DFT results

Ti in an interstitial position in sinoite (disilicon dinitride oxide) (at the global minimum of its migration energy profile) was studied in DFT-HSE06 (remark: a rival form or path lies close; the supercell may bias an open shell's anisotropy; not checked against measurements), where its P_min (q = +2, E_F at VBM), lowest principal value of the elastic dipole tensor P_ij (P > 0 for expansion) equals -9.9 eV, its intermediate principal value of the elastic dipole tensor (positive = expansive) for charge state +2, Fermi level at the VBM equals -5.4 eV and its largest eigenvalue of the defect force-dipole tensor at charge +2, with the Fermi level at the valence band edge (positive when the defect expands the lattice) equals -0.7 eV.
Within DFT-HSE06, Pd substituting for Mg in magnesium monoxide (MgO) (most stable configuration of each charge state) (remark: the supercell may bias an open shell's anisotropy; not checked against measurements) is found to have a P_min (q = -1, E_F at VBM), lowest principal value of the elastic dipole tensor P_ij (P > 0 for expansion) of 8.2 eV, an intermediate principal value of the elastic dipole tensor (positive = expansive) for charge state -1, Fermi level at the VBM of 8.2 eV and a largest eigenvalue of the defect force-dipole tensor at charge -1, with the Fermi level at the valence band edge (positive when the defect expands the lattice) of 16.2 eV.
F in an interstitial position adjacent to N substituting for O in indium gallium zinc oxide (InGaZnO4) [P2/m, No. 10] (chemically ordered cations, lowest-energy relaxed structure in each charge state) was studied in DD-r²SCAN (remark: the pair may not be bound; not checked against measurements), where its P_min (q = -2, E_F at VBM), lowest principal value of the elastic dipole tensor P_ij (P > 0 for expansion) equals 3.7 eV, its intermediate principal value of the elastic dipole tensor (positive = expansive) for charge state -2, Fermi level at the VBM equals 12.2 eV and its largest eigenvalue of the defect force-dipole tensor at charge -2, with the Fermi level at the valence band edge (positive when the defect expands the lattice) equals 17.0 eV.
Within DFT-r2SCAN, N on C's site next to a vacancy of C in 3C-SiC [F-43m] (in its lowest form at each charge) (remark: not checked against measurements) is found to have a lowest principal elastic dipole moment at charge 0 (positive sign: defect expands the lattice) of -25.6 eV, an intermediate principal elastic dipole component, charge 0 (sign convention: positive = expansive) of -0.9 eV and a highest principal component of the elastic dipole tensor, P_max (charge state 0, positive for expansion of the host) of 15.6 eV.
A N vacancy defect adjacent to B substituting for Al in aluminium nitride (AlN) (most stable configuration of each charge state) was studied in DFT-HSE06 (remark: not checked against measurements), where its P_min (q = +1, E_F at VBM), lowest principal value of the elastic dipole tensor P_ij (P > 0 for expansion) equals -19.6 eV, its intermediate principal value of the elastic dipole tensor (positive = expansive) for charge state +1, Fermi level at the VBM equals -12.7 eV and its largest eigenvalue of the defect force-dipole tensor at charge +1, with the Fermi level at the valence band edge (positive when the defect expands the lattice) equals -2.0 eV.
Within DD-r²SCAN, Si substituting for N in gallium mononitride (GaN) (most stable configuration of each charge state) (remark: not checked against measurements) is found to have a P_min (q = -1, E_F at VBM), lowest principal value of the elastic dipole tensor P_ij (P > 0 for expansion) of 22.6 eV, an intermediate principal value of the elastic dipole tensor (positive = expansive) for charge state -1, Fermi level at the VBM of 22.6 eV and a largest eigenvalue of the defect force-dipole tensor at charge -1, with the Fermi level at the valence band edge (positive when the defect expands the lattice) of 26.9 eV.
Pd on Ru's site next to a vacancy of Ru in hcp Ru [P63/mmc] (in the lowest form on its migration path) was studied in DFT-PBEsol (remark: a rival form or path lies close; this method missed its lab check), where its lowest principal value of the force dipole tensor (positive when it dilates the crystal) equals -7.2 eV, its median of the three elastic dipole tensor eigenvalues (positive when the crystal tends to expand) equals -6.5 eV and its maximum eigenvalue of the elastic dipole tensor P_ij (positive = expansive) equals -5.7 eV.
Within DFT-r2SCAN, an oxygen divacancy in C-type scandium sesquioxide (most stable configuration of each charge state) (remark: the supercell may bias an open shell's anisotropy; not checked against measurements) is found to have a P_min (q = -1, E_F at VBM), lowest principal value of the elastic dipole tensor P_ij (P > 0 for expansion) of -0.2 eV, an intermediate principal value of the elastic dipole tensor (positive = expansive) for charge state -1, Fermi level at the VBM of 1.6 eV and a largest eigenvalue of the defect force-dipole tensor at charge -1, with the Fermi level at the valence band edge (positive when the defect expands the lattice) of 4.5 eV.
H in an interstitial position in aluminium arsenide (AlAs) (at the global minimum of its migration energy profile) was studied in DFT-r2SCAN (remark: not checked against measurements), where its P_min (q = +1, E_F at VBM), lowest principal value of the elastic dipole tensor P_ij (P > 0 for expansion) equals 3.9 eV, its intermediate principal value of the elastic dipole tensor (positive = expansive) for charge state +1, Fermi level at the VBM equals 3.9 eV and its largest eigenvalue of the defect force-dipole tensor at charge +1, with the Fermi level at the valence band edge (positive when the defect expands the lattice) equals 7.2 eV.
H in an interstitial position adjacent to H in an interstitial position in cubic diamond (carbon) (most stable configuration of each charge state) was studied in DFT-HSE06, where its lowest principal elastic dipole moment at charge 0 (positive sign: defect expands the lattice) equals 13.3 eV, its intermediate principal elastic dipole component, charge 0 (sign convention: positive = expansive) equals 13.3 eV and its highest principal component of the elastic dipole tensor, P_max (charge state 0, positive for expansion of the host) equals 39.7 eV.
An Al vacancy adjacent to vanadium at a substitutional site in aluminium (Al) (at the global minimum of its migration energy profile) was studied in DFT-PBEsol (remark: this method missed its lab check), where its lowest principal value of the force dipole tensor (positive when it dilates the crystal) equals -6.9 eV, its median of the three elastic dipole tensor eigenvalues (positive when the crystal tends to expand) equals -5.9 eV and its maximum eigenvalue of the elastic dipole tensor P_ij (positive = expansive) equals -5.9 eV.
Within DFT-HSE06, H in an interstitial position adjacent to H in an interstitial position in cadmium(II) telluride (CdTe) (most stable configuration of each charge state) (remark: not checked against measurements) is found to have a lowest principal elastic dipole moment at charge 0 (positive sign: defect expands the lattice) of 1.1 eV, an intermediate principal elastic dipole component, charge 0 (sign convention: positive = expansive) of 1.5 eV and a highest principal component of the elastic dipole tensor, P_max (charge state 0, positive for expansion of the host) of 1.5 eV.
Within DFT-PBEsol, C in an interstitial position in hafnium zirconate (HfZrO4) [Pc, No. 7] (ordered alloy, at the energy minimum of the migration path) (remark: a rival form or path lies close; not checked against measurements) is found to have a P_min (q = +4, E_F at VBM), lowest principal value of the elastic dipole tensor P_ij (P > 0 for expansion) of 6.7 eV, an intermediate principal value of the elastic dipole tensor (positive = expansive) for charge state +4, Fermi level at the VBM of 17.7 eV and a largest eigenvalue of the defect force-dipole tensor at charge +4, with the Fermi level at the valence band edge (positive when the defect expands the lattice) of 25.7 eV.
Within DFT-r2SCAN, Al substituting for Si in zirconium(IV) silicate (ZrSiO4) [I4_1/amd, No. 141] (most stable configuration of each charge state) (remark: not checked against measurements) is found to have a P_min (q = -1, E_F at VBM), lowest principal value of the elastic dipole tensor P_ij (P > 0 for expansion) of 5.5 eV, an intermediate principal value of the elastic dipole tensor (positive = expansive) for charge state -1, Fermi level at the VBM of 5.5 eV and a largest eigenvalue of the defect force-dipole tensor at charge -1, with the Fermi level at the valence band edge (positive when the defect expands the lattice) of 12.8 eV.
Within HSEsol, Fe substituting for Zn in zinc monoxide (ZnO) (most stable configuration of each charge state) (remark: not checked against measurements) is found to have a lowest principal elastic dipole moment at charge 0 (positive sign: defect expands the lattice) of 0.9 eV, an intermediate principal elastic dipole component, charge 0 (sign convention: positive = expansive) of 0.9 eV and a highest principal component of the elastic dipole tensor, P_max (charge state 0, positive for expansion of the host) of 2.1 eV.
Within DD-r²SCAN, Al on Sn's site in rutile SnO2 [P42/mnm] (in its lowest form at each charge) (remark: not checked against measurements) is found to have a P_min (q = -1, E_F at VBM), lowest principal value of the elastic dipole tensor P_ij (P > 0 for expansion) of -14.4 eV, an intermediate principal value of the elastic dipole tensor (positive = expansive) for charge state -1, Fermi level at the VBM of -10.0 eV and a largest eigenvalue of the defect force-dipole tensor at charge -1, with the Fermi level at the valence band edge (positive when the defect expands the lattice) of -8.2 eV.
Fe on Al's site in L12 Al3Sc [Pm-3m] was studied in DFT-r2SCAN (remark: not checked against measurements), where its lowest principal value of the force dipole tensor (positive when it dilates the crystal) equals -2.1 eV, its median of the three elastic dipole tensor eigenvalues (positive when the crystal tends to expand) equals -2.1 eV and its maximum eigenvalue of the elastic dipole tensor P_ij (positive = expansive) equals -0.7 eV.
Within DFT-HSE06, Mo on Ga's site in β-Ga2O3 [C2/m] (in its lowest form at each charge) (remark: not checked against measurements) is found to have a P_min (q = +3, E_F at VBM), lowest principal value of the elastic dipole tensor P_ij (P > 0 for expansion) of 6.1 eV, an intermediate principal value of the elastic dipole tensor (positive = expansive) for charge state +3, Fermi level at the VBM of 10.9 eV and a largest eigenvalue of the defect force-dipole tensor at charge +3, with the Fermi level at the valence band edge (positive when the defect expands the lattice) of 12.0 eV.
As on Ga's site next to a vacancy of Ga in zinc-blende GaAs [F-43m] (in its lowest form at each charge) was studied in DFT-HSE06, where its lowest principal elastic dipole moment at charge 0 (positive sign: defect expands the lattice) equals -9.7 eV, its intermediate principal elastic dipole component, charge 0 (sign convention: positive = expansive) equals -4.5 eV and its highest principal component of the elastic dipole tensor, P_max (charge state 0, positive for expansion of the host) equals -3.1 eV.
Within DFT-r2SCAN, a Ge vacancy defect adjacent to F substituting for O in tetragonal germanium(IV) oxide (most stable configuration of each charge state) (remark: not checked against measurements) is found to have a P_min (q = -3, E_F at VBM), lowest principal value of the elastic dipole tensor P_ij (P > 0 for expansion) of 4.8 eV, an intermediate principal value of the elastic dipole tensor (positive = expansive) for charge state -3, Fermi level at the VBM of 13.1 eV and a largest eigenvalue of the defect force-dipole tensor at charge -3, with the Fermi level at the valence band edge (positive when the defect expands the lattice) of 13.2 eV.
Within DFT-r2SCAN, P substituting for In in c-diindium trioxide (most stable configuration of each charge state) (remark: not checked against measurements) is found to have a P_min (q = +2, E_F at VBM), lowest principal value of the elastic dipole tensor P_ij (P > 0 for expansion) of -6.2 eV, an intermediate principal value of the elastic dipole tensor (positive = expansive) for charge state +2, Fermi level at the VBM of -5.2 eV and a largest eigenvalue of the defect force-dipole tensor at charge +2, with the Fermi level at the valence band edge (positive when the defect expands the lattice) of 2.6 eV.
Li in an interstitial position in quartz (silicon(IV) oxide) [P3_221, No. 154] (most stable configuration of each charge state) was studied in DFT-HSE06 (remark: not checked against measurements), where its P_min (q = +1, E_F at VBM), lowest principal value of the elastic dipole tensor P_ij (P > 0 for expansion) equals -0.5 eV, its intermediate principal value of the elastic dipole tensor (positive = expansive) for charge state +1, Fermi level at the VBM equals 0.8 eV and its largest eigenvalue of the defect force-dipole tensor at charge +1, with the Fermi level at the valence band edge (positive when the defect expands the lattice) equals 2.0 eV.
C in an interstitial position in bcc elemental tantalum (at the global minimum of its migration energy profile) was studied in DFT-r2SCAN (remark: the same calculation in PBEsol missed its lab check), where its lowest principal value of the force dipole tensor (positive when it dilates the crystal) equals 7.2 eV, its median of the three elastic dipole tensor eigenvalues (positive when the crystal tends to expand) equals 7.2 eV and its maximum eigenvalue of the elastic dipole tensor P_ij (positive = expansive) equals 15.9 eV.
An O vacancy defect adjacent to W substituting for Hf in monoclinic hafnium(IV) oxide (most stable configuration of each charge state) was studied in DFT-HSE06 (remark: the supercell may bias an open shell's anisotropy; not checked against measurements), where its lowest principal elastic dipole moment at charge 0 (positive sign: defect expands the lattice) equals -7.2 eV, its intermediate principal elastic dipole component, charge 0 (sign convention: positive = expansive) equals -5.1 eV and its highest principal component of the elastic dipole tensor, P_max (charge state 0, positive for expansion of the host) equals -4.6 eV.